r²SCAN+rVV10 run on free-standing (110) slab of tetragonal (P42/nmc) Hf0.5Zr0.5O2 with 6 cation layers, indexed on a 3.6 × 3.6 × 5.2 Å cell, Hf and Zr in alternate planes, 2×1 cell, bare, held to its symmetry (remark: not checked against measurements; keeps its phase only while its symmetry is held) finished: mean effective coordination number CN_eff for cation plane 1 from the top surface and its counterpart from the bottom surface = 4.9, mean effective coordination number CN_eff for cation plane 2 from the top surface and its counterpart from the bottom surface = 6.2, mean effective coordination number CN_eff for cation plane 3 from the top surface and its counterpart from the bottom surface = 6.6
ωB97M-V//ωB97X-D3(BJ) run on gas-phase dissociative ionization e⁻ + Zr(vinyl)(OMe)3 → Zr(vinyl)(OMe)2 + OCH3⁺ (rearranged) + 2 e⁻ (remark: not checked against measurements) finished: thermochemical threshold at 0 K = 12.06 eV